N dangling bond (backed by two Si) near the interface of Si$_3$N$_4$ on the polar faces of Al$_{0.25}$Ga$_{0.75}$N, 4.8 Å into the amorphous Si3N4 from interface 2, the N face, (000-1), of Al0.25Ga0.75N against Si3N4, total charge 0, reaction: N-H + H′2 → N-H′ + HH′ by DFT-r2SCAN (remark: one path at one site in one model; more than one step, with one saddle converged; HSE06 and r2SCAN have different tops; not checked against measurements) => energy of the transition state relative to the neutral passivated site alone and H2 in the gas 2.27 eV